Calculated properties

## atomic O on MeCp-precovered (1.7 nm⁻²) Rh(211), slab area 1.78 × 10⁻¹⁴ cm² per cell
r²SCAN+rVV10//rev-vdW-DF2 results
remark: the same calculation in rev-vdW-DF2 missed its lab check on clean surfaces; the layer has a lower arrangement that the search missed; the slab's lower magnetic state isn't used; the clean surface's cell may differ in width
change in adsorption energy from the clean surface (positive if weaker): -0.05 eV

## RuCl₄ adsorbed on the Ru(0001) surface precovered with 23.6 × 10^14 B atoms/cm², slab area 1.02 × 10⁻¹⁴ cm² per cell
rev-vdW-DF2 results
remark: this method missed its lab check on clean surfaces; the surface itself rearranges; a bond is so stretched that an adsorbate may be little more than its pieces; an adsorbed state may be short-lived; it may split as it lands; the layer has a lower arrangement that the search missed; the search may have missed a lower arrangement of the layer
change in adsorption energy from the clean surface (positive if weaker): 1.54 eV